Compound & Space group & System & Functional & Remark & Result \\
\hline
a bilayer of GaSe-type GaInS2 (S-In-Ga-S from the bottom) on GaSe-type GaInS2 (S-Ga-In-S from the bottom) in AbbA AccA stacking & - & sites lettered from the bottom, anions in capitals & rev-vdW-DF2 & not checked against measurements & stacking energy relative to AbbA BaaB 68.50 meV per unit cell; interlayer spacing d (between the facing atomic planes) 3.626 Å \\
In-P hydrolysis step in acidic wet etching of InP (modeled by the In(OH)2(H2O)-PH2 cluster) with aqueous H3O⁺ & - & 4 further explicit waters, etchant at 1 mol/L, hydrolysis & ωB97M-V/SMD//B3LYP-D4 & this method missed its lab check; the metal has fewer neighbors than in many solids, so may react far more easily than its film; the metal may hold too few waters; ωB97M-V's barriers on metals are below measured ones & gas-phase ΔEel part of the activation Gibbs energy at 25 °C 152.3 kJ mol⁻¹; continuum solvation contribution to ΔG‡ at 25 °C -46.5 kJ mol⁻¹; zero-point correction to the Gibbs free energy barrier at 25 °C -13.0 kJ mol⁻¹; thermal enthalpy contribution to the Gibbs free energy of activation at 25 °C -2.5 kJ mol⁻¹; ΔG‡ − ΔH‡ at 25 °C (entropic term, −TΔS‡) 5.6 kJ mol⁻¹ \\
alpha-cristobalite SiO2 (101) surface, single silanol coverage 4.9 /nm² & - & reaction O-Zr(C5H5)(NMe2)2* + OH → O-Zr(C5H5)(NMe2)(OH)* + NMe2 (ligand's substitution by a radical; following O-H* + ZrCp(NMe2)3 → O-Zr(C5H5)(NMe2)2* + HNMe2; the grafted Zr is bonded to one O of the surface), 1.63 nm² cell & rev-vdW-DF2//r2SCAN+rVV10 & not checked against measurements & reaction energy from separated reactants to separated products -1.70 eV \\
ordered Hf0.5Zr0.5O2 & Pc & Va_O-Sr_Hf associate, polar orthorhombic phase, Hf and Zr in alternate (001) planes, charge 0, on the O site with 2 Hf at 2.04 to 2.13 Å and 1 Zr at 2.17 Å, atom: Sr with 7 O at 2.32 to 2.81 Å, part of the defect & r²SCAN & - & ground-state Bader charge of Sr 1.59 e \\
CH3CH(CH3)OH adsorbed on Ru(0001) precovered with 2.9 CH2CHCH2 per nm² & - & 1.02 nm² cell & r2SCAN+rVV10//rev-vdW-DF2 & the same calculation in rev-vdW-DF2 missed its lab check on clean surfaces & E_ads (negative if bound) -0.83 eV \\
polar Pca2_1 Hf0.5Zr0.5O2(001) slab between the (110) faces of two molybdenum electrodes shorted together & - & 8 cation planes thick, ordered alloy, bcc Mo strained to fit the film, abrupt single-domain model, polarization counted from cubic fluorite, with Ta in place of the metal of the electrode's first plane at its top interface, polarized away from the top interface, at the interface that the polarization points away from & r2SCAN+rVV10 & not checked against measurements & number of contacts per unit area between film Zr and electrode Ta atoms 13.9 per nm²; minimum distance between Zr in the film and Ta in the electrode 3.06 Å; avg. contact length, film Zr to electrode Ta 3.47 Å \\
bare wurtzite ZnO(10-10) & - & reaction SiCl4 → SiCl3* + Cl* (dissociative adsorption), 1.34 nm² cell & HSE06-D3(BJ)//r2SCAN+rVV10 & not checked against measurements & ΔE_ads of the pre-reaction complex (negative when bound) -0.80 eV; reaction energy relative to the separated reactants -2.83 eV; ΔEr (separated reactants → product) at the best site found -2.92 eV \\
amine-functionalized monoclinic HfO2(001) bearing 3.8 bridging NH2 and 3.8 bridging OH groups per square nanometer & - & surface N atom (bonded to 2 H and Hf, and to O of the adsorbate; 0.6 Å above the adsorbate-free surface's top heavy atom) beside adsorbed atomic O, coverage 0.95 per nm² & r2SCAN+rVV10 & the surface is metastable, as it has a lower form; at best metastable, as a reacted form is lower; a bond of the surface opens & N–H bond length 1.02 Å; N–Hf bond length 2.24 Å; N(surface)-O(adsorbate) bond distance 1.43 Å \\
CH3 adsorbed on Mo(321) precovered with 2.4 (Cp) per nm² & - & 1.67 nm² cell & optB88-vdW//rev-vdW-DF2 & the same calculation in rev-vdW-DF2 missed its lab check on clean surfaces; the layer has a lower arrangement that the search missed & E_ads (negative if bound) -2.37 eV \\
InAl3P4 & P-43m & interstitial Cu, an ordered alloy, in the growth that favours it most, with chemical potentials relative to the elements of 0 eV for Cu & r2SCAN with HSE06 band edges + a hydrogenic model with r2SCAN's band mass & a lower state may be missing; not checked against measurements & formation energy (charge 0, Fermi level at VBM) 2.14 eV \\
AlN(10-10) with 1 ML OH atop surface Al and 1 ML H atop surface N (one per site) & - & band of the O-H stretch of weakly hydrogen-bonded OH bonded to Al (one mode per cell) at the reacting site after the step O-H* + HfCl4 → O-HfCl3* + HCl, 0.9 nm² cell & HSE06-D3(BJ) & the product may have lower forms & harmonic vibrational frequency 3885 1/cm \\
tetragonal Pt2Si & I4/mmm & free-standing (001) slab, 0.7 nm thick,, 5 atomic layers, both faces Si-terminated, 300 K, current along [110] & RPBE on rescaled r2SCAN geometries & not checked against measurements & ballistic electrical conductance per unit width with a rigid -0.2 eV shift of the Fermi level 5.59 G₀/nm; ballistic electrical conductance per unit width with a rigid -0.1 eV shift of the Fermi level 5.84 G₀/nm; ballistic electrical conductance per unit width with a rigid +0.1 eV shift of the Fermi level 6.09 G₀/nm; ballistic electrical conductance per unit width with a rigid +0.2 eV shift of the Fermi level 6.10 G₀/nm \\